Within r2SCAN molecular dynamics, the recoil ejection of SiCl(NH2) from the surface of NH$_2$/NH-terminated a-Si$_3$N$_4$, reconstructed, then dosed with HCl at 3.4 nm⁻² (kick along the outward normal to the group SiCl(NH2) as a whole, which has 2 Si-N bonds to the surface and whose Si lies 1.89 Å below the highest atom, 1.16 nm² cell at 0 K, one trajectory after a recoil of 17.62 eV) (remark: a learned potential made the glass) is found to have a magnetic moment within the SiCl(NH2)'s atomic spheres (at 8.23 fs) of 0.00 μB, a magnetic moment within the SiCl(NH2)'s atomic spheres (at 16.82 fs) of 0.00 μB, a magnetic moment within the SiCl(NH2)'s atomic spheres (at 27.31 fs) of 0.00 μB, a magnetic moment within the SiCl(NH2)'s atomic spheres (at 40.81 fs) of 0.43 μB, a magnetic moment within the SiCl(NH2)'s atomic spheres (at 56.99 fs) of 0.27 μB and a magnetic moment within the SiCl(NH2)'s atomic spheres (at 74.47 fs) of 0.11 μB.